Calculated properties

With r2SCAN, we obtain for Mn2CoNi (#47) an electronic density of states near the Fermi level (within about 0.4 eV) of 0.800 states/eV per atom, a DOS spin polarization near EF of -44.16 % and a highest spin moment of any atom of 3.451 μB. With PBE, we obtain for Hf3Al3C5 (#194) (-0.5% biaxial strain in the (0001) plane) an electronic density of states near the Fermi level (within about 0.4 eV) of 0.083 states/eV per atom, a total energy per atom referenced to zero strain of 0.951 meV/atom and an average in-plane stress (σxx + σyy)/2 (tensile > 0) of -2.580 GPa.